formula  space group  system  theory  remark  result
glassy Ga2O3  -  Ga atom (bonded to 5 O; 3.87 Å from the defect) at an O vacancy holding one H (charge -1; as H on metal; the missing O was bonded to 3 Ga; nearest metals Ga at 1.8 Å, Ga at 1.9 Å, Ga at 2.4 Å, Ga at 3.3 Å and Ga at 3.6 Å)  LAK on r2SCAN geometries  such values missed their lab check; a learned potential made the glass; metals trap two of the electrons, and in HSE06 such forms are almost never as stable as charge +1; the sign means little, as η is near 1  C_Q (e²qQ/h) of ⁷¹Ga -16.6 MHz
Si3H8(ads) → SiH3SiH2(ads) + SiH3(ads) on NbSi2(10-12) with Si termination  -  -  harmonic transition-state theory on r2SCAN+rVV10//rev-vdW-DF2  the same calculation in rev-vdW-DF2 missed its lab check on barriers; it probably has a faster way to split; no saddle was found on the path  log10 of the forward rate constant in s⁻¹ at 200 °C 13.0; log10 of the forward rate constant in s⁻¹ at 300 °C 13.1; log10 of the forward rate constant in s⁻¹ at 400 °C 13.1; common logarithm of the rate constant of the back reaction in s⁻¹ per site, at 300 °C and unit coverages 4.0; log10 γ at 300 °C, γ = reaction probability per gas-surface collision 0.0
CH3Cl(ads) → CH3(ads) + Cl(ads) on Si-terminated CoSi2(111)  -  -  harmonic transition-state theory on RPBE//rev-vdW-DF2  the reactant is unbound in this method, so this means little  log10 of the forward rate constant in s⁻¹ at 200 °C -1.1; log10 of the forward rate constant in s⁻¹ at 300 °C 1.1; log10 of the forward rate constant in s⁻¹ at 400 °C 2.7
wurtzite zinc oxide  P63mc  cobalt interstitial (Co_i), in the lowest form on its migration path  r²SCAN  a rival form or path lies close; the supercell may bias an open shell's anisotropy; a doubtful electronic state; not checked against measurements  lowest eigenvalue of the elastic dipole tensor in charge state +2, with the Fermi level at the VBM (positive for lattice expansion) 9.7 eV; middle of the three eigenvalues of the elastic dipole P, charge state q = +2, Fermi level pinned at the VBM, P > 0 for expansion 14.6 eV; largest principal value of the elastic dipole tensor in charge state +2 with the Fermi level at the VBM (positive for lattice expansion) 14.6 eV
gaseous ZnCl(OMe)  -  name: chloro(methoxo)zinc  ωB97M-V//ωB97X-D3(BJ)  -  O 2p AO contribution to the ionized MO (vertical ionization) 76 %; H 1s AO contribution to the ionized MO (vertical ionization) 13 %; C 2p AO contribution to the ionized MO (vertical ionization) 4 %; r_rms of the orbital vacated on vertical ionisation 1.4 Å
Y5Ge3C  P63/mcm  r2SCAN structure  PBEsol + Boltzmann transport with a constant relaxation time  the same calculation in r2SCAN missed its lab check on Hall coefficients for a constant mean free path; so anisotropic that a polycrystal's value can lie far from the mean  ordinary Hall effect (OHE) coefficient in a weak a-axis magnetic field at 295 K (negative for electrons) 10.3 ×10⁻¹⁰ m³/C; initial slope dρ_H/dB of the ordinary Hall resistivity at 295 K for B ∥ c (negative if electron-like) -6.74 ×10⁻¹⁰ m³/C; direction-averaged ordinary low-field Hall coefficient RH at 295 K (negative for electrons) 4.60 ×10⁻¹⁰ m³/C
Te impurity at the Σ5 (310)[001] symmetric tilt grain boundary in face-centered cubic Cu  -  one solute atom per 0.81 nm²  r²SCAN  not checked against measurements  ΔE_seg,FS from substitutional bulk Cu, solute in as-cleaved position, negative if bound -2.90 eV
the gas-phase reaction PH2(NCO) → PH + HNCO  -  -  ωB97M(2)//PBE0-D3(BJ)  not checked against measurements  enthalpy change of the reaction at 298 K 210.5 kJ mol⁻¹
hafnium triiodide (HfI3)  P63/mcm  r2SCAN structure  PBEsol + Boltzmann transport with a constant mean free path  the same calculation in r2SCAN missed its lab check; without dispersion, so weakly bound layers or chains may lie too far apart; so anisotropic that a polycrystal's value can lie far from the mean  ordinary Hall effect (OHE) coefficient in a weak a-axis magnetic field at 295 K (negative for electrons) -14.5 ×10⁻¹⁰ m³/C; initial slope dρ_H/dB of the ordinary Hall resistivity at 295 K for B ∥ c (negative if electron-like) -73.3 ×10⁻¹⁰ m³/C; direction-averaged ordinary low-field Hall coefficient RH at 295 K (negative for electrons) -34.1 ×10⁻¹⁰ m³/C
wurtzite gallium nitride  P63mc  iron–vacancy defect pair (FeGa–VN), charge +2, spin 2, about Cs symmetry, nucleus: Ga with 4 N at 1.94 to 1.96 Å, 3.09 Å from the atom with the most spin, mean of 2 alike  HSE06  the isotropic part lacks core polarization  ⁶⁹Ga isotropic hyperfine coupling 7.89 MHz; ⁶⁹Ga anisotropic hyperfine parameter b (A∥ = a + 2b) 1.11 MHz
the reaction Ni(tmeda)Cl2(g) + 5/6 Si3H8(g) → NiSi2(s) + tmeda(g) + 1/2 SiCl4(g) + 10/3 H2(g)  -  tmeda: tetramethylethylenediamine  rev-vdW-DF2  this method missed its lab check, putting depositions too far uphill  electronic contribution to the reaction energy -2.50 eV; thermodynamic driving force as ΔG of reaction at 200 °C, each gas at 1 bar -4.31 eV; thermodynamic driving force as ΔG of reaction at 300 °C, each gas at 1 bar -4.63 eV; thermodynamic driving force as ΔG of reaction at 400 °C, each gas at 1 bar -4.96 eV
CsCl-type ruthenium aluminide  -  lithium at the ruthenium position (LiRu)  RPBE  not checked against measurements  V_rel 1.7 Å3; rate of change of formation energy with (001) in-plane biaxial tensile strain -22 meV/%; formation energy change per unit tensile strain under [100] uniaxial stress -7 meV/%
freestanding ZrO2 membrane with (110) faces and 8 cation layers, derived from the monoclinic P21/c polymorph  -  with 2 H2O taken up on each face per 39 Å² cell  r2SCAN on r2SCAN+rVV10 geometries  not checked against measurements  energy measured from the monoclinic (P21/c) bulk and a reservoir of free H2O at 0 K 51.9 meV per cation
β-silicon nitride  -  gold interstitial (Au_i), charge -2, spin 1/2, about Cs symmetry, nucleus: Si with 4 N at 1.68 to 1.74 Å, 5.54 Å from the atom with the most spin  HSE06  this charge is never the stable one  net spin within the atom's Voronoi cell 0.005 electrons; s contribution to the site's PAW-sphere spin magnetisation 0.002 electrons; atomic p spin population ρp (PAW sphere) 0.003 electrons
TiO2/SiO2 superlattice (rutile phase, (100) stacking)  -  5 and 1 cation planes in turn, stress-free, space group P2/m, the ideal rutile cell's axes, single domain at 0 K and fixed strain  LDA  the same calculation in r2SCAN+rVV10 missed its lab check; undoped rutile TiO2 comes out much too soft  average total (electronic + ionic) dielectric constant 96.6; static dielectric constant perpendicular to the layers 56.9; εa(0) 57.0; static relative permittivity along the b axis 65.1; zero-frequency relative permittivity for E ∥ c 168
clean Si(100)-p(2×2) surface with asymmetric dimers  -  Cl atom (bonded to Ta; Cl-Ta 2.30 Å) of intact adsorbed TaCl5, coverage 0.85 per nm²  r2SCAN ΔSCF on r2SCAN+rVV10 geometries  not checked against measurements; partly dissociated, with a bond stretched by over 18%; at best metastable, as a reacted form is lower; less sure, as electrons probably drifted into a level that the hole pulls down; a charge-transfer final state, so the main line may lie higher  EB(Cl 2p3/2) − EB(Cl 2p3/2 of gaseous TaCl5, site bonded to Ta at 2.27 Å) -2.06 eV; final-state (screening) part of the Cl 2p3/2 shift (relative to Cl bonded to Ta in gaseous TaCl5, 2.27 Å from its heavy neighbour) -2.01 eV
Ru(0001) (bare) versus SiOCH, represented by methylated amorphous SiO2 with 2.8 Si–CH3 and 1.4 OH per nm²  -  initial uptake of bis(ethylcyclopentadienyl)ruthenium after the inhibitor 1-hexyne (100 Pa; a layer with a one-molecule gap in each cell wherever it stays), precursor at 10 Pa  transition-state theory on rev-vdW-DF2//r2SCAN+rVV10 (no better than guessing on published processes)  this method missed its lab check on sticking probabilities; first steps on ideal surfaces, not a film's selectivity; one patch of a glass that a learned potential made; the limits are for a further step that takes 1 s or no time; the slab may have a lower form; this approach missed its lab check on selectivity; uptake on Ru(0001) is rough; uptake on SiOCH may be too high  lower bound on log10 of the ratio of uptake rates, Ru(0001) to SiOCH, at 150 °C -11.7; upper bound for the uptake rate on Ru(0001) relative to that on SiOCH, as log10, at 150 °C -8.8
ZrCp(NMe2)3 adsorbed on bare monoclinic HfO2(-111)  -  coverage 0.76 per nm², intact  r2SCAN+rVV10  -  net Bader charge of the adsorbate 0.08 e; vacuum level shift upon adsorption -0.71 eV
alpha-quartz SiO2  P3221  C on Si's site next to Ge on Si's site, charge -1, spin 1/2, about C1 symmetry, nucleus: Si with 4 O at 1.58 to 1.63 Å, 3.25 Å from the atom with the most spin  PBEsol on HSE06 geometries  this charge is never the stable one; the isotropic part lacks core polarization  isotropic HFCC of ²⁹Si -35.8 MHz; ²⁹Si anisotropic HFCC A_aniso (A∥ = A_iso + 2A_aniso) -1.50 MHz
(-201)-cut slab of θ-Al2O3 (C2/m) with 6 cationic layers and vacuum on both sides  -  indexed on a 11.8 × 2.9 × 5.6 Å cell, bare  one-shot HSE06 on r2SCAN+rVV10 orbitals and geometries  this method missed its lab check; the k-mesh can miss a band edge  ionisation energy I from bulk Ev (mean of top and bottom faces) 9.10 eV
P-4m2 Si3Ge with 2.5×10²⁰ In atoms/cm³ occupying 0.694% of the Si positions  -  ordered alloy, periodic array of neutral dopants, site beside 2 Si and 2 Ge, at the undoped r2SCAN lattice, site symmetry mm2, no spin-orbit coupling  r²SCAN  not checked against measurements; another form is close in energy, and other methods may prefer it  scattering potential of the dopant for valence band holes (product of cell volume and r.m.s. matrix element, wave vector change 0.40 Å⁻¹, 0.08 eV from the band edge) 300 eV Å³
gas-phase reaction InMe2(Me-amd) → InMe2 + Me-amd  -  Me-amd: N,N'-dimethylacetamidinato  r2SCAN-D4//PBE0-D3(BJ)  not checked against measurements  BDE_298 328.7 kJ mol⁻¹
BCl3 adsorption on AlN(0001) covered by NH2 on 0.75 and NH3 on 0.25 of the top Al atoms  -  coverage 1.00 per nm², intact  HSE06-D3//r2SCAN+rVV10  not checked against measurements; the slab has an unscreened polarization field  adsorption energy E_ads (negative = exothermic) -1.04 eV
otherwise H-covered Si(001)-2×1  -  reaction GaCl3(g) → GaCl2* + Cl* (dissociative adsorption; GaCl2 goes to the Ge atom and Cl to the Si atom) at neighbouring atoms of two dimers in one row (bare Si and bare Ge), 2.36 nm² cell  r2SCAN+rVV10  not checked against measurements  reaction energy relative to the separated reactants -2.85 eV
gas-phase ligand exchange Ir(acac)(CO)2 + Si2H6 → IrH(CO)2 + CH3C(O)CHC(CH3)OSiH2SiH3  -  acac: acetylacetonate  ωB97X-D3(BJ)  -  TS entropy at 298 K and 1 bar relative to separated reactants (singlet pathway, step 1 of 2) -156.8 J/(mol K); change in zero-point energy from the free reactants to the transition state of step 1 of 2 on the singlet surface 0.8 kJ mol⁻¹
monoclinic β-Ga2O3 (C2/m) with 1.67% of the Ga atoms replaced by Zr (6.3×10²⁰ cm⁻³)  -  periodic array of neutral dopants, site beside 6 O, at the undoped r2SCAN lattice, no spin-orbit coupling  LAK on r2SCAN geometries  the same calculation in HSE06 missed its lab check  Fermi energy measured from the top of the valence band 4.105 eV; energy upshift ΔE of the fundamental absorption edge 0.869 eV; electron Drude effective mass 0.399 m₀; unscreened plasma frequency 1.48 eV
nickel monoaluminide (NiAl)  Pm-3m  germanium at the nickel position (GeNi)  r²SCAN  not checked against measurements  defect formation energy of dissolved Ge, chemical potentials fixed by bulk Ge and bulk Ni 2.52 eV
cubic yttria  Ia-3  palladium at the yttrium position (PdY), on the 8a site with 6 O neighbours at a mean 2.28 Å  DD-RSH-CAM  this charge state isn't settled  Pd–O nearest-neighbour bond length for charge +3 1.95 Å; off-center displacement of Pd (charge state +3) 0.28 Å; Pd–O nearest-neighbour bond length for charge +2 1.97 Å; off-center displacement of Pd (charge state +2) 0.09 Å
w-AlN with 2.08% P on the anion sublattice  -  stress-free, Al48PN47 cell  LDA  the same calculation in r2SCAN+rVV10 missed its lab check  thickness-mode electromechanical coupling coefficient kt² 7.9 %
zinc-blende cadmium sulphide  -  cobalt interstitial (Co_i)  HSE06  -  Co–S nearest-neighbour bond length for charge +2 2.38 Å; Co–S nearest-neighbour bond length for charge +1 2.40 Å
F-terminated m-HfO2(-111) (18.3 F nm⁻²)  -  reaction Hf* + 4 F* + 3 SiCl4(g) → Hf vacancy + HfFCl3(g) + 3 SiFCl3(g) at a top Hf atom (originally bonded to already come out onto the surface, 6.3 Å from its site, and has 6 F), in a rebuilt form of the surface, 1.31 nm² cell  RPBE//r2SCAN+rVV10  r2SCAN+rVV10 missed its lab check on which materials etch; the surface has many rebuilt forms, and lower ones may exist; the surface is metastable, as it has a lower form  overall energy of reaction per atom etched 0.32 eV
polar orthorhombic (Pca21) Hf0.75Zr0.25O2 with uncompensated vacancies on 1.56% of the O sites  -  stress-free, one quasi-random Hf24Zr8O63 cell, single domain, axis 1 the long one and 3 along the polarization as counted from fluorite  HSE06  not checked against measurements  elastic modulus C44 97 GPa; elastic modulus C55 89 GPa; elastic modulus C66 132 GPa